Crystal & Symmetry & Case & Functional & δIS (Ru, rel. to Ru metal) [mm/s] & Mössbauer quadrupole coupling of ruthenium [mm/s] & Main component Vzz of the EFG tensor at Ru [×10²¹ V/m²] & ηQ(Ru) \\
\hline
Zr₃RuO & Cmcm & Mössbauer hyperfine parameters of 99Ru & DFT (r2SCAN) & 0.16 & 0.90 & 11.6 & 0.82 \\
YRu2Zn2C & P4/mmm & 99Ru Mössbauer spectrum & DFT (r2SCAN) & -0.31 & 0.73 & 9.46 & 0.43 \\